Computed values

r2SCAN+rVV10 run on La8Sn5Bi (I-4) finished: crystallographic density Dx = 6.75 g cm⁻³, formation energy ΔEcp relative to the most competing phases = 0 meV/atom, E_coh = 4.78 eV/atom, density of states at the Fermi level = 0.86 per eV per atom
r²SCAN run on LiMg₂Zn (Fm3̄m) finished: crystallographic density Dx = 2.82 g cm⁻³, formation energy ΔEcp relative to the most competing phases = -21 meV/atom, E_coh = 1.76 eV/atom, density of states at the Fermi level = 0.24 per eV per atom